At the rev-vdW-DF2 level, MoTe2 (P21/m) shows an electronic DOS in a window of about ±0.4 eV centered on the Fermi energy of 0.372 states/eV per atom.
At the MACE-MPA-0 (machine-learned potential) level, a neutral Ni-on-Al antisite in B2 NiAl (Pm-3m) (32-atom cell, Ni-rich) shows a ΔE_f of -0.42 eV.
At the PBE level, InGa₃PAs₂Sb (Pm) shows an energy of mixing ΔE_mix (reference states: Ga₄PAs₂Sb and In₄PAs₂Sb, both in space group Pm) of 40.95 meV per atom.
According to PBEsol, the L12 TiCo₃ (111) surface (Pm3̄m) (6.1 Å thin film) has a vacuum work function of 4.91 eV.
According to r²SCAN, the (001) surface of CoNiSi2 (P21) (8.8 Å film) has an electronic DOS in a window of about ±0.2 eV centered on the Fermi energy of 0.471 states/eV per atom.
At the PBEsol level, the (110) surface of Sc2ZnAl (Fm-3m) (9.4 Å film) shows an E_surf of 1.49 J/m².
At the LDA level, indium gallium phosphide (InGa₂P₃) (I4̄m2) shows a calculated smallest direct gap of 1.069 eV.
At the PBEsol level, the (100) face of lithium copper bromide (LiCuBr₂) (Pmn2₁) (6.0 Å thin film) shows an E_surf of 0.12 J/m².
According to r²SCAN, S substituting for Ge (next to 1 Ge and 3 Sn) in SnSi2Ge3 (P3m1) (1 in 12) (remark: doubtful: it includes the strain energy of another functional's geometry) has a substitution energy of 0.55 eV.
At the PET-OMat-S (machine-learned potential) level, the (101) surface of L10 NiFe (P4/mmm) (12.1 Å film) shows an E_surf of 2.15 J/m².
According to PBE, niobium molybdenum palladium silicide (NbMoPd₂Si₂) (Pmn2₁) has a unit-cell parameter a of 3.718 angstrom, a lattice parameter b of 6.452 angstrom and a cell parameter along the c axis of 7.483 angstrom.
At the PBEsol level, the (101̄0) face of magnesium tin bromide (MgSn₂Br₆) (P3̄1m) (6.2 Å thin film) shows a calculated VBM–CBM gap of 2.31 eV.
At the LDA level, lead replacing gold (Pb_Au) in Ba-Ag-Au-Bi compound Ba₂AgAuBi₂ (P6̄m2) (1 of 4 replaced) (remark: doubtful) shows a cell parameter along the c axis of 9.078 angstrom.
At the PBEsol level, neutral aluminum on the indium site (Al_In) in yttrium aluminum indium nitride (Y₂AlInN₄) (R3m) (32-atom simulation cell) shows an average displacement of first-nearest-neighbor atoms away from the defect site of -0.114 angstrom and a greatest distance moved by any host atom of 0.468 angstrom.
According to PBEsol, a (100)-cut slab of ordered Sn₀.₅Si₀.₅O₂ (around 9 Å in thickness, indices relative to the ordered structure's axes, outermost O exchanged for Se) has a CBM depth below vacuum of 4.75 eV.
At the r²SCAN level, In₂Ga₂AlAs₃P₂ (Cm) shows a m_e* of 0.08 m_0.